At the r2SCAN+rVV10 level, R-3m Y2C(10-14) on C2/c LuNbO4(010) shows a minimum interfacial distance of 2.18 Å and an interface dipole of -1.16 eV.
According to r2SCAN+rVV10, Fm-3m Ni(100) on I4/mmm K2HgO2(001) has a minimum interfacial distance of 3.32 Å and an interface dipole of 1.96 eV.
According to r2SCAN+rVV10, C2/m TaSb2(001) on P2/c Lu2WO6(001) has a minimum interfacial distance of 1.92 Å and an interface dipole of 0.205 eV.
According to r2SCAN+rVV10, P4/nmm CuMnAs(001) on F-43m InAs(100) has a minimum interfacial distance of 2.40 Å and an interface dipole of -1.00 eV.